First-principles data

Compound, System, Method, Remark, Result
amorphous Ga-Zn oxide (Ga:Zn = 1:2), "O atom (of a hydroxyl; neighbours Zn at 2.00 Å (which has 4 O), Zn at 2.05 Å (4 O), Zn at 2.34 Å (5 O); H at 0.981 Å; 0.98 Å from the defect) at interstitial H (charge +1; as a hydroxyl; nearest metals Zn at 2.3 Å, Zn at 2.4 Å, Ga at 2.6 Å, Zn at 2.7 Å and Zn at 3.1 Å)", LAK on r2SCAN geometries, such values missed their lab check; a learned potential made the glass; includes a lasting rearrangement of the glass, ¹⁷O NMR quadrupolar coupling parameter C_Q -5.13 MHz; asymmetry parameter of the nuclear quadrupole interaction 0.10
clean TiN(100), "surface N atom (bonded to 5 Ti, and to Si of the adsorbate; 0.3 Å above the adsorbate-free surface's top heavy atom) beside intact adsorbed SiMeCl3, coverage 0.86 per nm²", r2SCAN+rVV10, "at best metastable, as a reacted form is lower", N-Ti bond length (min) 2.25 Å; longest N-Ti bond distance 2.44 Å; bond length between surface N and adsorbate Si 1.72 Å